{"compound": "Zr3GeAs", "space_group": "Cmcm", "method": "r2SCAN+D3(BJ)", "E_form [eV per atom]": -0.9}
{"compound": "Sn2ReS3Se3", "space_group": "Cm", "method": "rVV10", "E_form [eV per atom]": -0.2}
{"compound": "Sr3ZnO4", "space_group": "Pm-3m", "method": "HSE06", "E_form [eV per atom]": -2.3}
{"compound": "InNi5", "space_group": "P-62m", "method": "MACE-MPA-0 (machine-learned potential)", "E_form [eV per atom]": 0.0}
{"compound": "La2Zn5Ga3", "space_group": "P-4m2", "method": "SOGGA", "E_form [eV per atom]": -0.5}
{"compound": "In2Ti2O7", "space_group": "C2/m", "method": "LDA", "remark": "doubtful: it includes the strain energy of another functional's geometry", "E_form [eV per atom]": -2.7}
{"compound": "MgCu2HfTe4", "space_group": "I-42m", "method": "rSCAN", "remark": "doubtful: it includes the strain energy of another functional's geometry", "E_form [eV per atom]": -0.5}
{"compound": "ordered Sn2PbS1.5Te1.5", "space_group": "Pm", "method": "HSE06", "remark": "doubtful: it includes the strain energy of another functional's geometry", "E_form [eV per atom]": -0.3}